crystal & space group & system & method & remark & result \\
\hline
kieserite-type H$_2$NiO$_5$Se & - & - & DFT (PBEsol) & - & highest spin moment of any atom 1.571 μ_B; median optical excitation energy 6.682 eV \\
C$_2$Ge$_3$Sn & P3m1 & - & PET-MAD-S 1.6 (machine-learned potential) & - & B$_0$ 104 GPa \\
Au$_3$Ba$_4$(0001) surface & R$\bar{3}$m & 9.1 Å slab & SCAN+rVV10 & - & work function 2.31 eV \\
CdO$_4$U & R$\bar{3}$m & gallium substitutional on cadmium (Ga$_\text{Cd}$), 1 out of 4 & mBEEF & doubtful: it includes the strain energy of another functional's geometry & substitutional energy -0.41 eV \\
MoS$_2$Se$_6$W$_3$ & P$\bar{6}$m2 & neutral native sulfur interstitial (S$_\text{i}$), 36-atom simulation cell, with respect to the elemental phases & PET-OMat-S (machine-learned potential) & doubtful: it includes the strain energy of another functional's geometry & defect formation energy 1.94 eV \\
As$_2$Hf$_3$Sb$_2$Zr & P3m1 & neutral antimony antisite on the arsenic site (Sb$_\text{As}$) (next to 6 Hf), 32-atom simulation cell, with respect to the elemental phases & DFT (r2SCAN) & - & defect formation energy 1.63 eV \\
Ba$_2$Cu$_6$P$_3$ & P$\bar{6}$2m & strontium substitutional on barium (Sr$_\text{Ba}$), 1 out of 6 & r2SCAN+SOC & - & substitutional energy 0.18 eV \\
Ge$_2$Ti$_3$Zr(100) surface & I4mm & 3.7 Å slab & r2SCAN+SOC & - & work function 3.67 eV \\
FeTa$_5$(101) surface & P4/mmm & 12.1 Å slab & DFT (r2SCAN) & - & DOS near E$_F$ (about ±0.2 eV) 0.901 states/eV per atom; electron spin polarization in an energy window around E$_F$ -2.70 %; highest spin moment of any atom 1.837 μ_B \\
CaAl2O4 & P21/m & Be substituting for Al (site 2 of 2), 1 in 8 & DFT (r2SCAN) & doubtful & total magnetization of the cell 0.386 μ_B; highest spin moment of any atom 0.176 μ_B \\
LaRu$_2$Si$_2$Sr & P4mm & - & SG4 & - & DOS near E$_F$ (about ±0.4 eV) 0.638 states/eV per atom \\
SeTe$_4$Zn$_5$(100) surface & I$\bar{4}$m2 & 4.2 Å slab & HISS & - & calculated band-gap energy 3.17 eV \\
CoNi$_4$(100) surface & C2/m & 7.1 Å slab & DFT (PBEsol) & - & work function 4.87 eV \\
Ga$_3$Zr$_5$ & P6$_3$/mcm & - & r2SCAN+SOC & - & DOS near E$_F$ (about ±0.4 eV) 0.868 states/eV per atom \\
Ga$_2$Ir$_4$MgNi & P4/mmm & neutral gallium vacancy (V$_\text{Ga}$) (site 2 of 2), 32-atom simulation cell, with respect to the elemental phases & MACE-MPA-0 (machine-learned potential) & - & defect formation energy 3.51 eV \\
BaZnIn4 & Cmcm & (110) surface, 9.0 Å film & PET-OMAD-S (machine-learned potential) & - & surface energy σ 0.52 J/m2 \\
AsOSc$_2$ & R$\bar{3}$m & germanium substitutional on arsenic (Ge$_\text{As}$), 1 out of 7 & DFT (r2SCAN) & - & DOS near E$_F$ (about ±0.4 eV) 0.369 states/eV per atom \\
AlMgSn$_2$Sr & I$\bar{4}$m2 & - & DFT (r2SCAN) & - & lattice parameter a 4.535 Å; unit-cell edge length c 13.19 Å \\
K$_2$O$_5$S$_2$ & P2$_1$/m & hydrogen substitutional on oxygen (H$_\text{O}$) (site 1 of 3), 1 out of 20 & vdW-DF-C09 & - & total magnetization of the cell 1 μ_B; highest spin moment of any atom 0.522 μ_B \\
Cl$_2$NbSe$_2$ & P$\bar{1}$ & - & rev-vdW-DF2 & doubtful & m$_e$* 1.14 m₀ \\
potassium calcium bromide (KCaBr$_3$) & R$\bar{3}$ & - & MS2 & doubtful: it includes the strain energy of another functional's geometry & enthalpy of formation -2.11 eV/atom \\
Ba$_4$PPt & - & film, in (001) orientation,, ~10 Å thick, indexed on the ordered crystal's axes & HSEsol & - & calculated band-gap energy 0.00 eV \\
O$_7$Si$_2$SnZn & C2/c & neutral zinc antisite on the tin site (Zn$_\text{Sn}$), 44-atom simulation cell, with respect to the elemental phases & DFT (PBEsol) & - & defect formation energy 4.70 eV \\
calcium tungstate (CaWO$_4$) & I4$_1$/a & manganese substitutional on tungsten (Mn$_\text{W}$), 25% Mn doping & DFT (PBEsol) & - & total magnetization of the cell 1 μ_B; highest spin moment of any atom 0.727 μ_B \\
NiSb$_2$Sn(11$\bar{2}$0) surface & P3m1 & 6.1 Å slab & DFT (r2SCAN) & doubtful: it includes the strain energy of another functional's geometry & surface energy σ 0.37 J/m2 \\
Ge$_2$IrNi(110) surface & Pmc2$_1$ & 9.1 Å slab & hybrid DFT (HSE06) & doubtful: it includes the strain energy of another functional's geometry & surface energy σ 1.53 J/m2 \\
N$_3$Sc$_2$Y(100) surface & Cmcm & 11.4 Å slab & r2SCAN+D3(BJ) & - & surface energy σ 1.89 J/m2 \\
Cr$_2$V$_3$W$_6$ & - & film, in (110) orientation,, thickness ≈ 8 Å, indices referred to the ordered cell, Mn substituted for the outermost Cr & DFT (r2SCAN) & doubtful & work function 4.58 eV \\
SbSe$_2$ & P$\bar{3}$m1 & - & DFT (LDA) & - & DOS near E$_F$ (about ±0.2 eV) 0.572 states/eV per atom; ⟨v$_F$⟩ 4.636 10⁵ m/s \\
La$_3$S$_8$Y$_5$ & R$\bar{3}$m & selenium substitutional on sulfur (Se$_\text{S}$) (next to 2 La and 4 Y), 1 out of 16 & DFT (PBEsol) & - & substitutional energy 0.57 eV \\
Ca2Au2Cu & Immm & - & MACE-MPA-0 (machine-learned potential) & - & softest optical mode frequency at q = 0 (negative if unstable) 60.10 cm^-1 \\
RhSnZn(110) surface & F$\bar{4}$3m & 4.3 Å slab & DFT (r2SCAN) & - & surface energy σ 1.07 J/m2 \\